Simulation summary

Calculations on ThB₂ [P6/mmm] with phonons alone in r²SCAN, at 300 K yield a mean free path of electrons at 300 K of 13.3 nm.
With phonons alone in r²SCAN, at 300 K, we obtain for delta-YH₂ [Fm-3m] a mean free path of electrons at 300 K of 9.5 nm.
With phonons alone in PBEsol, at 300 K, we obtain for CoIrB₂ [P-6m2] a mean free path of electrons at 300 K of 18.8 nm.
With phonons alone in PBEsol, at 300 K, we obtain for KCu₂Si [R-3m] a mean free path of electrons at 300 K of 9.5 nm.
Calculations on Sr2AgGaI [R3m] with phonons alone in PBEsol, at 300 K yield a mean free path of electrons at 300 K of 5.8 nm.
With phonons alone in PBEsol, at 300 K, we obtain for Ta₂CAs [P6₃/mmc] a mean free path of electrons at 300 K of 8.4 nm.
Calculations on Mg₃CuAl₃Si₂ [P-62m] with phonons alone in PBEsol, at 300 K yield a mean free path of electrons at 300 K of 10.1 nm.
Calculations on Ta₂BSe₂ [P-3m1] with phonons alone in PBEsol, at 300 K yield a mean free path of electrons at 300 K of 3.5 nm.
With phonons alone in PBEsol, at 300 K, we obtain for BaAuGe [P-6m2] a mean free path of electrons at 300 K of 2.5 nm.
With phonons alone in PBEsol, at 300 K, we obtain for ThZnSi [P6₃/mmc] a mean free path of electrons at 300 K of 22.0 nm.
Calculations on NiSbAs [Pmn21] with phonons alone in PBEsol, at 300 K yield a mean free path of electrons at 300 K of 10.1 nm.
Calculations on MgGa₂ [P6₃/mmc] with phonons alone in PBEsol, at 300 K yield a mean free path of electrons at 300 K of 8.6 nm.
With phonons alone in r²SCAN, at 300 K, we obtain for La₂C₂I [C2/m] a mean free path of electrons at 300 K of 4.8 nm.
Calculations on LaTcSi [P4/nmm] with phonons alone in r²SCAN, at 300 K yield a mean free path of electrons at 300 K of 4.0 nm.
With phonons alone in r²SCAN, at 300 K, we obtain for Sc₂HfO [P6₃/mmc] a mean free path of electrons at 300 K of 2.3 nm.
Calculations on rock salt VC with phonons alone in PBEsol, at 300 K yield a mean free path of electrons at 300 K of 2.3 nm.
With phonons alone in PBEsol, at 300 K, we obtain for MgTi₃N₄ [R-3m] a mean free path of electrons at 300 K of 3.8 nm.
Calculations on CsCd₂Sb₂ [I4/mmm] with phonons alone in PBEsol, at 300 K yield a mean free path of electrons at 300 K of 5.7 nm.
Calculations on MoAl5 [R32] with phonons alone in PBEsol, at 300 K yield a mean free path of electrons at 300 K of 11.2 nm.
Calculations on LuPt₂Au [P4/mmm] with phonons alone in PBEsol, at 300 K yield a mean free path of electrons at 300 K of 98.7 nm.
Calculations on NiAs-type TiS with phonons alone in PBEsol, at 300 K yield a mean free path of electrons at 300 K of 5.3 nm.
Calculations on YRu₂Ge₂ [I4/mmm] with phonons alone in PBEsol, at 300 K yield a mean free path of electrons at 300 K of 6.5 nm.
With phonons alone in PBEsol, at 300 K, we obtain for LiAg₂ [P-3m1] a mean free path of electrons at 300 K of 24.6 nm.
Calculations on La₂CF [P-3m1] with phonons alone in r²SCAN, at 300 K yield a mean free path of electrons at 300 K of 2.5 nm.